Compound; Space group; System; Functional; Remark; Result
Rh (rhodium); Fm3̄m; C-H pair (interstitial C and interstitial H), 108-site supercell, C–H distance 4.67 Å, no shared host neighbors, C coordinated by 6 Rh and H by 6 Rh; r2SCAN meta-GGA; not checked against measurements; binding energy Eb (positive values indicate an attractive interaction) -0.014 eV
HfO2/SiO2 on Si0.75Ge0.25(001) strained to Si; -; "O atom (bonded to 2 Si at 1.63 to 1.64 Å with an angle of 143°; 4.3 Å from the defect's centre; 0.6 Å into the amorphous SiO2 from the Si0.75Ge0.25/SiO2 interface at the channel's upper face) at a Si vacancy with added H (charge 0; spin moment 1 μB; 2.7 Å into the Si0.75Ge0.25 from the Si0.75Ge0.25/SiO2 interface at the channel's upper face) in a stack"; PBEsol ΔSCF on HSE06 geometries; "atoms' shifts narrowly missed their lab check; one small model of the interface; the alloy is an ordered stand-in; the mean of any spin-split line"; O 1s core-electron binding energy (CEBE) minus its mean inside the amorphous SiO₂ on the channel's top face without the defect -0.68 eV
pristine α-Al₂O₃(11̄02); -; ordered monolayer of the amine C12H27N (R-NH2 → RNH2*, R = dodecyl); optB88-vdW on rev-vdW-DF2 geometries; this kind of calculation missed its lab check; surface coverage giving the lowest energy per molecule, out of 2.74 and 4.11 4.11 molecules/nm²
silicon-I; -; S_Si-C_Si associate, total magnetic moment 1 μB for q = +1 and 0 μB for q = 0; DD-r²SCAN; such values missed their lab check; "vertical transition energy for radiative electron capture, initial charge state +1 0.61 eV; vertical excitation energy from the defect level to the CBM, initial charge state 0 0.83 eV; vertical luminescence energy for valence-band hole capture, initial defect charge 0 0.32 eV; vertical absorption energy for exciting a valence band electron to the defect at charge +1 0.54 eV"
N_O point defect close to the interface of amorphous Al₂O₃ on amorphous InGaZnO₄; -; d = 0.4 Å from interface 2 into a-Al₂O₃, first shell 2 Al / 2 In; TASK; "one site in one model; includes a wider rearrangement of the stack; not converged with the cell's size; an unsure charge correction; the same calculation in HSE06 missed its lab check"; "effective U for charge state +4 0.34 eV; effective U for charge state +3 0.19 eV"
amorphous InZnO_x (In/Zn = 2/1); -; "O atom (bonded to 4 In; 3.26 Å from the defect) at an O vacancy with one H 4.4 Å away (charge -1; as H on metal; the missing O was bonded to 2 In and 2 Zn; the metals nearest to the vacant site are In at 1.8 Å, In at 2.0 Å, Zn at 2.2 Å, Zn at 3.2 Å and In at 3.5 Å)"; r2SCAN meta-GGA; "such values missed their lab check; a learned potential made the glass; the structure isn't a minimum in HSE06; it may ionize in a larger cell; metals trap two of the electrons, and in HSE06 such forms are almost never as stable as charge +1"; "¹⁷O C_Q -2.30 MHz; electric field gradient asymmetry parameter 0.68"
gaseous CrOBr; -; name: bromooxochromium; G0W0@ωB97X-D3(BJ)//ωB97X-D3(BJ); not checked against measurements; "electron binding energy of occupied level 1, numbered downward from the highest with degenerate levels taken together 9.5 eV; electron binding energy of occupied level 2, numbered downward from the highest with degenerate levels taken together 10.7 eV; electron binding energy of occupied level 3, numbered downward from the highest with degenerate levels taken together 10.8 eV; electron binding energy of occupied level 4, numbered downward from the highest with degenerate levels taken together 11.0 eV; electron binding energy of occupied level 5, numbered downward from the highest with degenerate levels taken together 11.5 eV; electron binding energy of occupied level 6, numbered downward from the highest with degenerate levels taken together 11.9 eV"
interfacial Ge at coincident Ru(0001)/low-quartz SiO₂(0001) (O-terminated); -; solute at the most compressed of the Ru sites, 0.82 nm² of interface per solute, matching 13:4 surface unit cells, rotated 13.9°, SiO₂ at -0.9% and -0.9% strain; r2SCAN meta-GGA; "not checked against measurements; an idealized interface, with no sites tried inside the SiO2"; solute segregation energy, referenced to a substitutional site in bulk Ru (negative values favour segregation) -0.92 eV
loss of one O atom from adsorbed N₂O to the Mo(110) surface, leaving N₂* and O*, at an oxygen precoverage of 10.7 atoms per nm²; -; in-plane cell area 1.12 nm²; optB88-vdW//rev-vdW-DF2; "not checked against measurements; the layer rearranges into a higher form than its reference, and a lower one may exist; an adsorbed state may be short-lived; it may split as it lands; the layer has a lower arrangement that the search missed"; reaction energy with each species adsorbed separately -3.17 eV
encounter complex for gas-phase conversion of Al(CH₃)₂Cl and SiH₂I₂ into Al(CH₃)ClI and SiH₂ICH₃ by ligand exchange; -; calculated as a singlet; ωB97X-D3(BJ); -; "Al-C internuclear distance for the bond broken in going from reactants to products 1.95 angstrom; aluminum-carbon bond order from Mayer analysis for the bond that the reaction breaks 1.10; Si-I internuclear distance for the bond broken in going from reactants to products 2.45 angstrom; silicon-iodine bond order from Mayer analysis for the bond that the reaction breaks 1.03; r_Al–I (bond formed during the reaction) 2.85 angstrom; Mayer bond index of the Al-I bond that the reaction creates 0.33"
Σ51 (551)[1-10] symmetric tilt grain boundary in fcc Cu; -; loaded normal to the GB at 0 K, lateral dimensions fixed, 48-site bicrystal, minimum width 2.5 Å, GB spacing 12 Å, 450 eV cutoff, strain relative to the clean bicrystal length, tension positive; RPBE; -; "normal stress at 0% strain -0.5 GPa; normal stress at 3% strain 3.8 GPa; normal stress at 6% strain 7.2 GPa; normal stress at 9% strain 9.9 GPa; normal stress at 12% strain 11.9 GPa; normal stress at 15% strain 13.0 GPa"
ligand-exchange pathway from MoHCl₄ + SiH₄ to MoH₂Cl₃ + SiH₃Cl in the gas phase; -; -; PW6B95-D3(BJ)//ωB97X-D3(BJ); not checked against measurements; H(products) − H(reactants) at 298 K -31.7 kJ mol⁻¹
bulk solid ScF₃; Pm-3m; etch reaction ScF3(s) + 3 CH3COOH(g) → Sc(CH3COO)3(g) + 3 HF(g); HSE06-D3(BJ)//r²SCAN+rVV10; only r2SCAN+rVV10 has a lab check's verdict; overall reaction energy, normalized per atom removed 3.12 eV
zinc blende gallium arsenide; -; Hᵢ-As_Ga associate, charge +1, C3v symmetry, atom: the defect's H, with 1 As as neighbours; r2SCAN meta-GGA; -; "highest single-atom vibrational wavenumber with all other atoms frozen 2095 cm⁻¹; Einstein wavenumber along the intermediate principal axis (all other atoms fixed) 729 cm⁻¹; single-atom vibrational frequency in the softest direction with all other atoms frozen 728 cm⁻¹"
Ge(100)-(2×1):SH,H with one SH and one H per dimer and the SH groups aligned along one side of the row; -; "reaction S-H* + Si2Cl6 → S-Si(SiCl3)Cl2* + HCl (first ligand exchange; SiCl3 = trichlorosilyl), A = 1.28 nm² per surface cell"; rev-vdW-DF2//r²SCAN+rVV10; r2SCAN+rVV10 missed its lab check on barriers; "Ea (relative to the adsorbed state) 0.83 eV; transition-state energy relative to the separated reactants 0.45 eV; activation energy of the reverse reaction starting from the adsorbed products 0.30 eV; overall energy barrier including desorption (largest rise from any state to a later one) 0.83 eV"
the reaction CHCHCCHCCH* → CHCHCCHCC* + H* on Ir(100); -; -; rev-vdW-DF2; -; "length of the breaking C-H bond in the transition state 1.48 angstrom; ν_imag of the transition state (magnitude, slab frozen) 876 cm⁻¹; q_Bader(ads) at the TS -0.85 e; ZPVE correction to the forward barrier height -0.14 eV"